Calculated properties

Task: estimate the PBE0-D3(BJ)//ωB97X-D3(BJ) result for the gas-phase dissociative ionization e⁻ + SiCpCl2 → SiCl2 + Cp⁺ + 2 e⁻ (remark: not checked against measurements).
Answer: thermochemical threshold energy at 0 K 9.65 eV

Task: estimate the B2GP-PLYP-D3(BJ)//ωB97X-D3(BJ) result for O⁻ production by DEA to gas-phase AlOF2 with AlF2 as the neutral fragment (remark: not checked against measurements).
Answer: thermochemical threshold energy at 0 K 3.12 eV

Task: estimate the HSE06 result for a vacancy of O in monoclinic HfO2 [P21/c] (charge -2, spin 1, on the O site with 4 Hf at a mean 2.20 Å, about C1 symmetry, nucleus: Hf with 6 O at 2.05 to 2.29 Å, 3.3 Å from the atom with the most spin) (remark: hardly checked against measurements for such a metal; the ground state is unsure; the orbital term is left out, and may be large; the isotropic part lacks core polarization).
Answer: isotropic ¹⁷⁷Hf hyperfine coupling a -5.27 MHz and axial ¹⁷⁷Hf hyperfine coupling b (A∥ = a + 2b) -1.54 MHz

Task: estimate the r2SCAN result for an In atom (neighbours O at 2.09, 2.14, 2.18, 2.26 and 2.31 Å; nearest metal Ga at 3.18 Å; 2.24 Å from the defect) at an O vacancy (charge +1; the missing O was bonded to 2 In and 1 Ga; nearest metals Ga at 1.8 Å, In at 2.2 Å, In at 2.6 Å, In at 3.2 Å and In at 3.4 Å) in indium gallium oxide (amorphous, 2 In per 1 Ga) (remark: not checked against measurements; a learned potential made the glass; it may ionize in a larger cell; this method's Ga and In couplings were 30 to 70% too small in two measured radicals; the isotropic part lacks core polarization; this form is never the stable one in HSE06).
Answer: isotropic ¹¹⁵In hyperfine coupling 795 MHz, principal ¹¹⁵In hyperfine value (smallest in size) 768 MHz, principal ¹¹⁵In hyperfine value (middle in size) 770 MHz and principal ¹¹⁵In hyperfine value (largest in size) 848 MHz

Task: estimate the r2SCAN result for an extra Al atom in amorphous sp²-bonded BN (charge +1, mean over cells' lowest sites) (remark: the glass is a bond-switching model).
Answer: Bader charge of Al 2.42 e and net spin moment 0 μB

Q: What does harmonic transition-state theory on RPBE//rev-vdW-DF2 give for AlH2(CH2CHCH2)(ads) → AlH2(ads) + CH2CHCH2(ads) on mixed-terminated (Al/Rh) RhAl(110)?
A: The log10 of the forward rate constant in s⁻¹ (200 °C) is 2.7, the log10 of the forward rate constant in s⁻¹ (300 °C) is 4.1, the log10 of the forward rate constant in s⁻¹ (400 °C) is 5.0, the log10 of the backward rate constant in s⁻¹ (300 °C, per site at unit coverages) is 7.0 and the log10 of the reaction probability per collision from the gas (300 °C) is 0.0.

Q: What does RPBE on r2SCAN geometries give for Rh_Ti in TiSi2 [Fddd] (Δμ_i ≤ 0 and vacancy E_f ≥ 0 as the only bounds on the rich limits, no limits from other compounds) (remark: not checked against measurements)?
A: The solution energy (Ti-rich, Rh from bulk Rh) is 0.55 eV and the solution energy (Si-rich, Rh from bulk Rh) is -1.00 eV.

Task: estimate the ωB97X-D3(BJ) result for gaseous BMe3⁺ (doublet, cation of: trimethylborane).
Answer: shortest B-C distance (center to ligand) 1.520 Å, longest B-C distance (center to ligand) 1.628 Å, smallest C-B-C angle 101 degrees and largest C-B-C angle 130 degrees

Task: estimate the one-shot HSE06 on r2SCAN+rVV10 orbitals and geometries result for an isolated slab with 5 metal-atom layers built from bulk non-polar Pbcn ZrO2 in the (001) orientation (indices in the a, b, c = 5.0, 5.6, 5.2 Å setting, adsorbate-free) (remark: not checked against measurements; the Pbcn crystal isn't quite a minimum).
Answer: surface energy (mean of both faces) 1.64 J/m2 and energy relative to the bulk monoclinic (P21/c) phase 685.8 meV per cation

Task: estimate the RPBE on r2SCAN+rVV10 geometries result for a shorted capacitor of tetragonal (P4mm) PbTiO3 (001) between RuO2-ended SrRuO3(001) electrodes (17 cation planes thick, ending in PbO, cubic perovskite SrRuO3 strained to fit the film, abrupt single-domain model, with Sr in place of all the outermost cations at its top interface) (remark: not checked against measurements; carriers spilled into the film in r2SCAN+rVV10, so barriers and fields reflect a pinned band edge, not the interface; sensitive to spin; a band edge is near the Fermi level in r2SCAN+rVV10, so carriers may spill into the film; such voltages were far off in lab checks, mostly with the wrong sign).
Answer: built-in voltage (top electron barrier minus bottom, at zero displacement field) 0.03 V

Q: What does transition-state theory on rev-vdW-DF2//r2SCAN+rVV10 give for the reaction OH* + aniline → NHPh* + H2O (surface group's replacement) on hydroxylated bixbyite In2O3(111), OH_br density = 3.4 nm⁻² (br = bridging) (cell cross-section 1.78 nm² parallel to the surface) (remark: not checked against measurements; a higher saddle may lie on the way; the product isn't quite the equation's; the products lie above the transition state)?
A: The log10 of the rate constant of crossing the barrier in s⁻¹ (from the adsorbed state, 100 °C) is 5.5, the log10 of the rate constant of crossing the barrier in s⁻¹ (from the adsorbed state, 200 °C) is 7.1, the log10 of the rate constant of crossing the barrier in s⁻¹ (from the adsorbed state, 300 °C) is 8.1 and the log10 of the rate constant of crossing the barrier in s⁻¹ (from the adsorbed state, 400 °C) is 8.9.

Q: What does HSE06 on r2SCAN+rVV10 geometries give for indium and tantalum co-doped HfO2, monoclinic P21/c polymorph, 6.25% and 6.25% of cation sites respectively (cell and ions relaxed to zero stress, single Hf28In2Ta2O64 SQS cell) (remark: not checked against measurements)?
A: The highest filled level relative to the polar Pca21 phase's (aligned at the anions) is 0.03 eV and the lowest empty level relative to the polar Pca21 phase's (aligned at the anions) is -0.13 eV.